{"compound": "Ba2SmTaO6 (barium samarium tantalate)", "space_group": "No. 201", "method": "r2SCAN meta-GGA", "electronic permittivity": 4.30, "lowest optical vibration at Γ [cm⁻¹]": -71, "highest vibration at Γ, with the longitudinal shift [cm⁻¹]": 818}
{"compound": "Hg1 K2 Te2", "space_group": "No. 72", "method": "r2SCAN meta-GGA", "electronic permittivity": 5.25}
{"compound": "ZrO2 (zirconium(IV) oxide)", "space_group": "No. 137", "method": "r2SCAN meta-GGA", "electronic permittivity": 5.07, "lowest optical vibration at Γ [cm⁻¹]": 102, "highest vibration at Γ, with the longitudinal shift [cm⁻¹]": 745, "lab value": "electronic permittivity 4.9 (tetragonal, orientation average)"}
{"compound": "Ca1 F3 Li1", "space_group": "No. 221", "method": "DFT (PBEsol)", "electronic permittivity": 2.49, "lowest optical vibration at Γ [cm⁻¹]": -81, "highest vibration at Γ, with the longitudinal shift [cm⁻¹]": 656}
{"compound": "Ag2 K1 P1", "space_group": "No. 139", "method": "r2SCAN meta-GGA", "electronic permittivity": 9.01}
{"compound": "LiTbMo2O8", "space_group": "C2", "method": "r2SCAN meta-GGA", "electronic permittivity": 4.05, "lowest optical vibration at Γ [cm⁻¹]": 58, "highest vibration at Γ, with the longitudinal shift [cm⁻¹]": 928, "mean frequency of the polar vibrations [cm⁻¹]": 82}
{"compound": "Na1 O3 Rb1 Si1", "space_group": "No. 41", "method": "r2SCAN meta-GGA", "electronic permittivity": 2.33, "lowest optical vibration at Γ [cm⁻¹]": 38, "highest vibration at Γ, with the longitudinal shift [cm⁻¹]": 1074, "mean frequency of the polar vibrations [cm⁻¹]": 126}
{"compound": "Ag2 Sn2 Sr1 Te4", "space_group": "No. 166", "method": "r2SCAN meta-GGA", "electronic permittivity": 14.20}
{"compound": "spinel CuIn5S8", "method": "r2SCAN meta-GGA", "electronic permittivity": 7.44}
{"compound": "Ag1 Sc1 Te2", "space_group": "No. 166", "method": "r2SCAN meta-GGA", "electronic permittivity": 12.37}
{"compound": "Mg2Os(CN)6", "space_group": "Immm", "method": "r2SCAN meta-GGA", "electronic permittivity": 2.30}
{"compound": "B2O3 (diboron trioxide)", "space_group": "No. 43", "method": "r2SCAN meta-GGA", "electronic permittivity": 2.44, "lowest optical vibration at Γ [cm⁻¹]": 53, "highest vibration at Γ, with the longitudinal shift [cm⁻¹]": 1623, "mean frequency of the polar vibrations [cm⁻¹]": 313}